Computed values

- La4Al3In [C2/m]: rev-vdW-DF2 density of states within about 0.2 eV of the Fermi level 0.572 states/eV per atom
- intermetallic Ca2Ir2Al [No. 71], uniaxial strain ε = -1.5% along [001]: SCAN+rVV10 density of states within about 0.2 eV of the Fermi level 0.419 states/eV per atom
- GaGeTe3 [No. 162]: DFT-LDA density of states within about 0.2 eV of the Fermi level 0.130 states/eV per atom
- C15 ZrZn2: r2SCAN meta-GGA density of states within about 0.2 eV of the Fermi level 1.221 states/eV per atom
- calcium lanthanum iron germanide CaLaFe4Ge4 [No. 123], in the unit cell of CaLaRu4Ge4: HSEsol density of states within about 0.2 eV of the Fermi level 0.353 states/eV per atom
- YRh2GaSi [P4/nmm]: DFT (PBEsol) density of states within about 0.2 eV of the Fermi level 0.629 states/eV per atom, shear modulus (Hill average) 44.68 GPa, Young's modulus (Hill average) 122.5 GPa, elastic constant C11 198.5 GPa, elastic constant C12 138.4 GPa, elastic constant C13 136.5 GPa
- MnTeS2 [No. 166], +2% (0001) biaxial strain, out-of-plane dimension fixed: r2SCAN-L density of states within about 0.2 eV of the Fermi level 0.854 states/eV per atom, mean Fermi velocity 3.436 10⁵ m/s, spin polarisation near the Fermi level -28.66 %, largest spin moment on one atom 2.291 μB
- intermetallic Ti3Mo5 [No. 123]: LDA+SOC density of states within about 0.2 eV of the Fermi level 0.968 states/eV per atom
- intermetallic Pd5Pt4 [No. 12]: MS0 density of states within about 0.2 eV of the Fermi level 1.782 states/eV per atom
- Co4Al2Si3Ge [No. 8], 10 GPa: DFT-LDA density of states within about 0.2 eV of the Fermi level 0.280 states/eV per atom
- Sc3Sb2Se [Immm]: DFT (PBEsol) density of states within about 0.2 eV of the Fermi level 0.374 states/eV per atom, shear modulus (Hill average) 43.84 GPa, Young's modulus (Hill average) 110.5 GPa, Poisson's ratio (Hill average) 0.260, longitudinal speed of sound in a polycrystal 4.937 km/s, transverse speed of sound in a polycrystal 2.813 km/s
- Nb2S3Te, two-dimensional crystal, -1.6% uniaxial strain along the shortest lattice vector: r2SCAN meta-GGA density of states within about 0.2 eV of the Fermi level 0.780 states/eV per atom, energy relative to the unstrained cell 2.116 meV/atom, uniaxial stress, positive in tension -0.751 N/m
- Au5In [P2/m]: DFT (PBEsol) density of states within about 0.2 eV of the Fermi level 0.309 states/eV per atom
- intermetallic TaRu8 [No. 139]: DFT (PBEsol) (remark: doubtful) density of states within about 0.2 eV of the Fermi level 1.109 states/eV per atom
- Fe6PbSi [R-3m]: LAK density of states within about 0.2 eV of the Fermi level 0.529 states/eV per atom, spin polarisation near the Fermi level -45.79 %, largest spin moment on one atom 2.928 μB
- Co3PtNi2 [P3m1]: HSE06 hybrid DFT density of states within about 0.2 eV of the Fermi level 0.294 states/eV per atom, spin polarisation near the Fermi level -21.42 %, largest spin moment on one atom 2.129 μB